DFT-r2SCAN predicts that Li2AgTiF8 [Cmmm] has a shortest Ti–F distance of 1.85 Å, a shortest Li–F distance of 1.99 Å and a shortest Ag–F distance of 2.02 Å.
DFT-r2SCAN predicts that NiZn2Ga [P6_3/mmc] has a shear modulus of 58.9 GPa, a Young modulus of 152 GPa, a Poisson ratio (ν) of 0.29, a density of 7.85 g/cm³, a bulk modulus B of 123 GPa and a universal elastic anisotropy index of 0.11.
DFT-r2SCAN predicts that Rh7Ir4Pt [P-1] has a N(E_F) of 1.08 per eV per atom.
DFT-r2SCAN predicts that Ba2LaAg6 [P6/mmm] has a R at λ = 450 nm of 48 %, a R at λ = 550 nm of 57 %, a R at λ = 633 nm of 57 % and a R at λ = 650 nm of 57 %.